Crystal  Space group  System  Theory  Remark  Result
Pmn21-HfO2 (polar orthorhombic) as a freestanding (010) slab 6 cation layers thick  -  Miller indices referred to a 3.4 × 5.1 × 3.8 Å cell, 2 H2O adsorbed per 26 Å² surface cell on each side  HSE06 on r2SCAN+rVV10 geometries  not checked against measurements; sensitive to the arrangement of H; the k-mesh can miss a band edge  bulk-referenced electron affinity (average of the two surfaces) 1.27 eV
uncovered (110) face of tantalum  -  F atom (bonded to 3 Ta of the surface; one of 2 alike) of reacted XeF2 (split into Xe (with no bond to the surface) and 2 × F (on Ta)), 0.81 nm⁻² coverage  r2SCAN on r2SCAN+rVV10 geometries  other products may be lower  Bader effective charge of fluorine in the ground state -0.79 e; Bader charge on core-ionised F, counting the hole's positive charge -0.10 e; core-hole-induced increase in the adsorbate's Bader electron count (overestimates CT) 0.34
MoSi2  I4/mmm  Rh migration by the interstitial mechanism  r2SCAN  not checked against measurements  E_m in the (001) plane 3.07 eV; upper bound on the barrier to 3D long-range migration, E_m 3.71 eV
hydroxylated m-ZrO2(-111) at a bridging OH coverage of 4.5 nm⁻²  -  surface Zr atom (bonded to 6 O, and to Cl of the adsorbate; 1.5 Å below the adsorbate-free surface's top heavy atom; one of 2 alike) beside reacted PCl3 (split into ClP (on O) and 2 × Cl (on Zr)), 0.75 nm⁻² coverage  r2SCAN+rVV10  other products may be lower  smallest bonded Zr–O distance 2.06 angstrom; maximum Zr–O bond length 2.37 angstrom; zirconium–chlorine bond distance to the adsorbate 2.62 angstrom
B4 zinc monoxide  -  vacancy–S complex (V_Zn–S_O), charge +1, spin 1/2, about C1 symmetry, nucleus: O with 4 Zn at 1.92 to 1.99 Å, 3.15 Å from the atom with the most spin  DD-PBE0 on HSE06 geometries  -  a_iso(¹⁷O) -6.34 MHz; anisotropic part b of the ¹⁷O hyperfine interaction (A∥ = a_iso + 2b) -3.56 MHz; quadrupolar coupling constant χ of oxygen-17 -0.44 MHz; ∫(ρ↑ − ρ↓) dV over the atom's Voronoi cell 0.020 electrons
amorphous oxide of In and Ga in the atomic ratio 1:1  -  O atom (bonded to 3 In and 1 Ga at 2.08 to 2.25 Å), pristine, quenched model 6  HSE06 on r2SCAN geometries  such values missed their lab check; a learned potential made the glass; the sign means little, as η is near 1  ¹⁷O quadrupole coupling C_Q (eQV_zz/h) -1.62 MHz
(101) face of α-cristobalite (SiO2) bearing 4.9 single silanols (≡Si–OH) per square nanometre  -  reaction O-Hf(OiPr)3* → O-HfH(OiPr)2* + Me2C=O (β-hydride elimination; following O-H* + Hf(OiPr)4 → O-Hf(OiPr)3* + iPrOH; the grafted Hf is bonded to one O and one OH of the surface), periodic cell with a 1.63 nm² cross section  r2SCAN+rVV10  -  TS bond length of the new Hf-H bond 1.98 angstrom; TS bond length of the scissile C-H bond 2.23 angstrom; TS bond length of the scissile Hf-O bond 2.21 angstrom
wurtzite AlN  P63mc  O on N's site next to Y on Al's site, charge 0, spin 1/2, about C1 symmetry, nucleus: Al with 4 N at 1.86 to 1.90 Å, 3.09 Å from the atom with the most spin  HSE06  this charge is never the stable one; the isotropic part lacks core polarization  ²⁷Al isotropic hyperfine coupling constant 34.3 MHz; b(²⁷Al) = (A_∥ − A_iso)/2 2.14 MHz
Si4O5N2 layer on the (001) surface of silicon  -  added O atom (bonded to 1 H at 0.96 Å and 1 Si at 1.68 Å with an angle of 109°; 0.9 Å into the Si from the interface) at a Si dangling bond (backed by three Si, a centre of the Pb family) with added OH (charge 0; 0.7 Å into the Si from the interface) in a stack  HSE06  one small model of the interface  IAO partial charge on O in the ground state -0.84 e
h-boron nitride  P63/mmc, hexagonal  B–B complex (B_N–B_N), at the measured lattice, charge +1, spin 1/2, about Cs symmetry, nucleus: N with 3 B at 1.33 to 1.44 Å, 2.73 Å from the atom with the most spin  PBEsol on HSE06 geometries  -  ¹⁴N isotropic hyperfine coupling constant 1.34 MHz; axial part b of the ¹⁴N hyperfine interaction (A∥ = a_iso + 2b) 4.77 MHz; e²Qq/h (¹⁴N) -1.26 MHz; ∫(ρ↑ − ρ↓) dV over the atom's Voronoi cell 0.087 electrons
β-gallium sesquioxide  C2/m, monoclinic  Si–Mg complex (Si_Ga–Mg_Ga), charge 0, on the Ga site with 6 O at 1.94 to 2.07 Å and the Ga site with 4 O at 1.84 to 1.87 Å, atom: O with 1 Si at 1.63 Å, 1 Ga at 1.87 Å and 1 Mg at 2.09 Å, 1.6 Å from the defect  PBEsol ΔSCF on r2SCAN geometries  such values missed their lab check  O 1s core-level shift relative to the same site in the perfect crystal 0.50 eV; O 1s core-level shift with respect to the site-averaged pristine bulk value 0.61 eV
monoclinic HfO2, space group P21/c, with Ca on 6.25% and Nb on 12.5% of cation sites  -  fully relaxed, single Hf26Nb4Ca2O64 SQS  LDA  not checked against measurements  energy relative to the polar orthorhombic Pca2_1 phase -64.0 meV per formula unit
protolytic ligand substitution of IrF6(g) with CH3C(O)OH(g) that produces Ir(CH3C(O)O)F5(g) and releases HF(g)  -  -  ωB97X-D3(BJ)  -  length of the new iridium–oxygen bond in the first reaction product 2.02 angstrom; MBO of the newly formed Ir–O bond in product 1 0.60; Hirshfeld stockholder charge on the first product's iridium atom 0.70 e; H–F internuclear separation for the new bond in the second-listed product 0.93 angstrom; second-product Mayer bond order for the newly created H–F bond 0.97
zincblende gallium monophosphide  F-43m, cubic  vacancy–O complex (V_Ga–O_P), charge 0, C3v symmetry, local vibrational mode: the 2nd highest of 2, in a phonon gap  HSE06 at r2SCAN's lattice  its lab check passed, but had no case like this  vibrational wavenumber in the harmonic approximation using a cell with 64 sites and a single k point 295 1/cm
clean GaN(0001)-2×2 with Ga adatoms  -  reaction SiH2Cl2(g) → SiH2Cl* + Cl* (dissociative adsorption; SiH2Cl goes to the Ga adatom and Cl to the Ga rest atom) at an adatom and the nearest rest atom (bare Ga and bare Ga), 1.05 nm² cell  r2SCAN+rVV10  -  ZPE shift of the forward reaction barrier, from the adsorbed state -0.03 eV; zero-point energy correction to the transition-state energy relative to the separated reactants -0.02 eV; change in zero-point energy on adsorption, before reaction 0.01 eV
isolated Hf adatom on Ir(111) at an A step (square microfacet)  -  -  r2SCAN+rVV10  this method missed its lab check on metal adatoms  adsorption energy of the adatom attached to the step from the lower terrace, free-atom reference (negative = bound) -9.753 eV
N(CH3)2(ads) → CH3NCH2(ads) + H(ads) on Al/Cu-terminated η2-CuAl(001) in the b < c < a axis setting  -  -  harmonic transition-state theory on rev-vdW-DF2  this method missed its lab check on barriers; the barrier may be too low, as DFT didn't follow the whole path  log10 k_fwd (s⁻¹) at 200 °C 5.5; log10 k_fwd (s⁻¹) at 300 °C 6.9; log10 k_fwd (s⁻¹) at 400 °C 7.8; log₁₀(k_−1/s⁻¹), reverse step, per site with θ = 1 for each reacting adsorbate, T = 300 °C 7.1
Zr at the Σ13 (431)[-111] symmetric tilt grain boundary in bcc Mo  -  1.01 nm² per solute atom  PBEsol  only its sign in r2SCAN was checked against measurements  free-surface minus interface segregation energy per solute atom (Rice-Wang, negative = embrittling), with the solute at its as-cleaved surface site -0.12 eV
clean Rh(111) single-crystal surface  -  ordered monolayer of the phosphonic acid C4H11O3P (R-PO(OH)2 → RPO3H* + ½ H2, R = butyl)  r2SCAN+rVV10 on rev-vdW-DF2 geometries  not checked against measurements; a small difference, which magnifies errors  reaction energy per additional molecule as coverage goes from 3.22 to 4.02 nm⁻² (negative if favourable) -2.0 eV; reaction energy per additional molecule as coverage goes from 4.02 to 4.60 nm⁻² (negative if favourable) -1.7 eV
the reaction Cu(CF3C(O)CC(CF3)O)(vtms)* → Cu(vtms)* + CF3C(O)CC(CF3)O* on Al/Cu-terminated θ-CuAl2(101)  -  vtms: vinyltrimethylsilane, SiC5H12  rev-vdW-DF2  this method missed its lab check; a bond is so stretched that an adsorbate may be little more than its pieces; the saddle has no imaginary mode on a rigid slab  activation energy (E_a) relative to the adsorbed reactant state 0.03 eV
amorphous mixed oxide of indium, gallium and zinc in the atomic proportions 1:4:1  -  Zn atom (bonded to 5 O; to 4 O without the defect; 2.57 Å from the defect) at an O vacancy holding one H (charge -1; as H on metal; the missing O was bonded to 2 Ga; nearest metals Ga at 1.9 Å, Ga at 2.3 Å, Zn at 2.6 Å, Ga at 2.9 Å and Zn at 3.0 Å)  LAK on r2SCAN geometries  such values missed their lab check; a learned potential made the glass; metals trap two of the electrons, and in HSE06 such forms are almost never as stable as charge +1  nuclear quadrupole coupling constant C_Q of ⁶⁷Zn 24.1 MHz
CeO2 (ceric oxide)  Fm-3m, cubic  CaF2-type, under uniaxial tensile stress along [100]  r2SCAN  run without spin, though a magnetic state lies lower at the highest stress; past the first instability in r2SCAN  spacing of the O-O neighbours stretched most by the load at 7.5% strain in tension 2.924 angstrom; spacing of the O-O neighbours stretched most by the load at 10% strain in tension 2.992 angstrom; spacing of the O-O neighbours stretched most by the load at 12.5% strain in tension 3.060 angstrom; spacing of the O-O neighbours stretched most by the load at 15% strain in tension 3.128 angstrom; spacing of the O-O neighbours stretched most by the load at 17.5% strain in tension 3.196 angstrom; spacing of the O-O neighbours stretched most by the load at 20% strain in tension 3.264 angstrom
amorphous oxide of Ga and Zn in the atomic ratio 1:5  -  O atom (neighbours Ga at 1.83 Å (which has 4 O), Zn at 1.96 Å (4 O), Zn at 1.99 Å (4 O), Zn at 2.44 Å (5 O)), pristine, quenched model 7  HSE06 ΔSCF on r2SCAN geometries  not checked against measurements; a learned potential made the glass  ΔBE(O 1s) relative to the O mean in the defect-free film -0.05 eV
amorphous oxide of In and Ga in the atomic ratio 1:5  -  O atom (bonded to 2 In and 1 Ga; 3.76 Å from the defect) at interstitial H (charge +1; as a hydroxyl; nearest metals Ga at 2.4 Å, Ga at 2.5 Å, Ga at 2.6 Å, In at 2.8 Å and Ga at 2.8 Å)  LAK on r2SCAN geometries  such values missed their lab check; a learned potential made the glass  ¹⁷O quadrupole coupling C_Q (eQV_zz/h) 5.17 MHz